First-principles data

* rutile SnO2 [P42/mnm], Be on Sn's site: r2SCAN with HSE06 band edges number of unpaired electrons (q = +2) 0.00, number of unpaired electrons (q = +1) 1, number of unpaired electrons (q = 0) 0.00, number of unpaired electrons (q = -1) 1, number of unpaired electrons (q = -2) 0.00